With r2SCAN meta-GGA, we obtain for dititanium carbide (space group P42/mnm, no. 136) (at the lattice parameters of Zr2C) a phonon-limited in-plane resistivity ρab at 300 K of 112.8 μΩ cm, a phonon-limited electrical resistivity ρc at 300 K of 60.35 μΩ cm, a λep of 0.745 and a mean free path of electrons at 300 K of 1.564 nm.
With r2SCAN meta-GGA, we obtain for HfAg2 (space group P6/mmm) a phonon-limited in-plane resistivity ρab at 300 K of 25.22 μΩ cm, a phonon-limited electrical resistivity ρc at 300 K of 14.40 μΩ cm, a λep of 0.480 and a mean free path of electrons at 300 K of 6.233 nm.
Calculations on Ag2Cu5Al (space group I4/mmm) with r2SCAN meta-GGA yield a phonon-limited in-plane resistivity ρab at 300 K of 4.565 μΩ cm, a phonon-limited electrical resistivity ρc at 300 K of 4.759 μΩ cm, a λep of 0.229 and a mean free path of electrons at 300 K of 20.50 nm.
With r2SCAN meta-GGA, we obtain for Ti2WB2 (space group P4/mbm) a phonon-limited in-plane resistivity ρab at 300 K of 17.25 μΩ cm, a phonon-limited electrical resistivity ρc at 300 K of 7.694 μΩ cm, a λep of 0.342 and a mean free path of electrons at 300 K of 8.769 nm.
With DFT (PBEsol), we obtain for AlIn2P3 (space group P-3m1, no. 164) (under biaxial strain of -3% in the (0001) plane) a phonon-limited in-plane resistivity ρab at 300 K of 35.44 μΩ cm, a phonon-limited electrical resistivity ρc at 300 K of 42.37 μΩ cm, a λep of 0.946 and a mean free path of electrons at 300 K of 3.420 nm.
Calculations on ZrScGe (space group P4/nmm, no. 129) with DFT (PBEsol) yield a phonon-limited in-plane resistivity ρab at 300 K of 39.24 μΩ cm, a phonon-limited electrical resistivity ρc at 300 K of 83.65 μΩ cm, a λep of 0.458 and a mean free path of electrons at 300 K of 3.621 nm.
With r2SCAN meta-GGA, we obtain for Rh4Ti (space group I4/m, no. 87) a phonon-limited in-plane resistivity ρab at 300 K of 25.78 μΩ cm, a phonon-limited electrical resistivity ρc at 300 K of 27.48 μΩ cm, a λep of 0.383 and a mean free path of electrons at 300 K of 5.702 nm.
With r2SCAN meta-GGA, we obtain for ScCaTeSe (space group R3m, no. 160) a phonon-limited in-plane resistivity ρab at 300 K of 38.58 μΩ cm, a phonon-limited electrical resistivity ρc at 300 K of 63.88 μΩ cm, a λep of 0.394 and a mean free path of electrons at 300 K of 4.632 nm.
With r2SCAN meta-GGA, we obtain for SrCa2Cd (space group P4mm) a phonon-limited in-plane resistivity ρab at 300 K of 20.82 μΩ cm, a phonon-limited electrical resistivity ρc at 300 K of 16.86 μΩ cm, a λep of 0.241 and a mean free path of electrons at 300 K of 10.44 nm.
Calculations on Zn2PtBaSi (space group I4mm, no. 107) with r2SCAN meta-GGA yield a phonon-limited in-plane resistivity ρab at 300 K of 30.47 μΩ cm, a phonon-limited electrical resistivity ρc at 300 K of 18.00 μΩ cm, a λep of 0.420 and a mean free path of electrons at 300 K of 8.586 nm.
Calculations on YZrSnC (space group P-3m1) (on the lattice of ScZrSnC) with r2SCAN meta-GGA (remark: doubtful) yield a phonon-limited in-plane resistivity ρab at 300 K of 20.90 μΩ cm, a λep of 0.326 and a mean free path of electrons at 300 K of 7.439 nm.
Calculations on W6AlTa (space group P4/mmm, no. 123) with r2SCAN meta-GGA yield a phonon-limited in-plane resistivity ρab at 300 K of 30.13 μΩ cm, a phonon-limited electrical resistivity ρc at 300 K of 26.93 μΩ cm, a λep of 0.601 and a mean free path of electrons at 300 K of 4.754 nm.
With r2SCAN meta-GGA, we obtain for Ni2NbSi2 (space group I4/mmm, no. 139) a phonon-limited in-plane resistivity ρab at 300 K of 32.86 μΩ cm, a phonon-limited electrical resistivity ρc at 300 K of 20.84 μΩ cm, a λep of 0.297 and a mean free path of electrons at 300 K of 5.652 nm.
Calculations on Ni3Ru3Ge2Si (space group P-62m, no. 189) with r2SCAN meta-GGA (remark: doubtful) yield a phonon-limited in-plane resistivity ρab at 300 K of 92.94 μΩ cm, a phonon-limited electrical resistivity ρc at 300 K of 77.69 μΩ cm, a λep of 0.274 and a mean free path of electrons at 300 K of 3.264 nm.
Calculations on Cu3Si (space group P4/mmm) with DFT (PBEsol) yield a phonon-limited in-plane resistivity ρab at 300 K of 5.699 μΩ cm, a phonon-limited electrical resistivity ρc at 300 K of 6.632 μΩ cm, a λep of 0.293 and a mean free path of electrons at 300 K of 16.12 nm. When Cu3Si (phase not stated) is measured, the resistivity is 53 μΩ cm (film, 293 K).
With r2SCAN meta-GGA, we obtain for ZnRhSc2 (space group P4/mmm, no. 123) (remark: doubtful) a phonon-limited in-plane resistivity ρab at 300 K of 17.21 μΩ cm.